r2SCAN+rVV10+SOC predicts that Si_Al (8-fold site) in tetragonal intermetallic ScCu4ZnAl2 [P4/mmm, #123] (1 in every 8 substituted) has an electronic density of states near the Fermi level (within about 0.4 eV) of 0.360 states/eV per atom.
LDA gives neutral V_Ca in tetragonal intermetallic Ca2SnBi4 [I4/mmm, #139] (28-atom host supercell) an electronic density of states near the Fermi level (within about 0.4 eV) of 0.505 states/eV per atom.
rev-vdW-DF2 predicts that a 2D form of monoclinic WMo2S4Te2 [Cm, #8] (number of layers: 2) has an effective mass of electrons of 0.85 m_e.
GGA-PBEsol predicts that a (11-20)-oriented surface of kotulskite (palladium monotelluride) (6.2 Å thick) has a vacuum work function of 4.68 eV.
vdW-DF3-opt2 gives rhombohedral zirconium zinc oxide (Zr17ZnO18) [R3, #146] an electronic density of states near the Fermi level (within about 0.4 eV) of 0.245 states/eV per atom.
r²SCAN predicts that tetragonal barium cobalt silicide (BaCoSi) [P4/nmm, #129] has an electronic density of states near the Fermi level (within about 0.4 eV) of 0.553 states/eV per atom, a spin polarization near the Fermi level of -10.63 % and a maximum local spin moment of 0.035 Bohr magnetons.
r²SCAN predicts that Mn4Co3Ni [Fmm2] has an electronic density of states near the Fermi level (within about 0.4 eV) of 1.138 states/eV per atom, an arithmetic mean of the Voigt and Reuss shear moduli of 157.4 GPa, a polycrystalline Young's modulus (Hill) of 402.1 GPa, a highest zone-center phonon frequency of the computed cell of 334.2 cm-1, a Poisson's ratio from the Hill-averaged bulk and shear moduli of 0.277 and a polycrystalline longitudinal elastic wave velocity vl of 7.398 km s⁻¹.
HSE predicts that the (110) surface of BeTlCl3 [C2/m] (20.4 Å film) has a calculated energy band gap of 5.36 eV.
r²SCAN gives a (100) film of HfMn2P2 (about 8 Å thick (on the ordered crystal's own axes), with Fe for the outermost Mn) (remark: doubtful) a vacuum work function of 4.63 eV.
r²SCAN gives Sr2PtPd3Al4 [P-4m2] an average volume per atom of 20.0 Å^3/atom.
optPBE-vdW gives tetragonal intermetallic ScPt2Ga7 [I4/mmm, #139] an electronic density of states near the Fermi level (within about 0.4 eV) of 0.282 states/eV per atom.
r²SCAN gives a (010)-oriented surface of orthorhombic zirconium nickel boride (ZrNiB4) [Cmmm, #65] (9.1 Å thick) a mean NN distance of 1.916 Å, a film thickness measured between the outermost atomic centers of 7.727 Å and a minimum nearest-neighbour distance of 1.658 Å.